DFT results

DFT (LDA) run on La8Se3O in Cm (remark: doubtful: it includes the strain energy of another functional's geometry) finished: ΔE_mix vs. P63mc La2O and P63mc La2Se = 33.33 meV/atom
DFT (LDA) run on La8SeO3 in Cm (remark: doubtful: it includes the strain energy of another functional's geometry) finished: ΔE_mix vs. P63mc La2O and P63mc La2Se = 54.58 meV/atom